Simulation summary

crystal & symmetry & case & method & remark & result \\
\hline
Ta3VC4 & C2/m & C2/m order & PBEsol & - & N(E) within ~0.4 eV of EF 0.397 states/eV per atom; total energy with respect to the P21/m-ordered phase -2.349 meV per atom \\
orthorhombic WTiC & Pna2_1 & - & PBEsol & - & N(E) within ~0.4 eV of EF 0.443 states/eV per atom \\
Li2SrTa2Te7 & I4/mmm & - & PBEsol & - & N(E) within ~0.4 eV of EF 0.461 states/eV per atom \\
monoclinic ordered W0.25Mo0.75Se0.25Te1.75 & Pm & - & vdW-DF2 & - & N(E) within ~0.4 eV of EF 0.329 states/eV per atom \\
δ3-molybdenum mononitride & - & (0001) plane strained biaxially by -1.5% & PBE & - & N(E) within ~0.4 eV of EF 0.423 states/eV per atom; E(ε) − E(0) 9.314 meV per atom; mean in-plane stress σ∥ (positive = tensile) -9.489 GPa \\
trigonal In2Al4N3Sb3 & P3m1 & at 4 gigapascals & rVV10 & - & N(E) within ~0.4 eV of EF 0.284 states/eV per atom \\
tetragonal TiTaMoCo9 & P4mm & - & RPBE & - & N(E) within ~0.4 eV of EF 0.981 states/eV per atom \\
orthorhombic manganese tetraboride & Immm & magnetic moments reversed on every other (001) plane & PBE & doubtful & N(E) within ~0.4 eV of EF 0.155 states/eV per atom \\